First-principles data

Task: estimate the r2SCAN+rVV10 result for a single Ti adatom on suspended single-layer 1H-MoS2 containing one S vacancy in its upper face, at 4% biaxial tension (where the adatom comes to rest from above, 2D periodic sheet model with 80 atoms).
Answer: E_HOMO vs. vacuum level on the side with the atom -5.60 eV and lowest unoccupied molecular orbital (LUMO) energy with respect to the vacuum on the atom's side of the sheet -4.75 eV

Q: What does HSE06+rVV10 on r2SCAN+rVV10 geometries give for single Cd atom on S-deficient freestanding monolayer 1T-HfS2, one S atom removed from the top surface (where the adatom comes to rest from above, 2D periodic sheet model with 47 atoms)?
A: The E_HOMO vs. vacuum level on the side with the atom is -4.82 eV and the lowest unoccupied molecular orbital (LUMO) energy with respect to the vacuum on the atom's side of the sheet is -4.54 eV.

Task: estimate the HSE06+rVV10 on r2SCAN+rVV10 geometries result for isolated Ca atom on free-standing monolayer h-BN with a four-atom hole (one N and its 3 neighbours) passivated by one H on each of its 6 rim atoms (adsorption configuration, supercell of 74 atoms excluding the adatom).
Answer: E_HOMO vs. vacuum level on the side with the atom -3.69 eV and lowest unoccupied molecular orbital (LUMO) energy with respect to the vacuum on the atom's side of the sheet -1.73 eV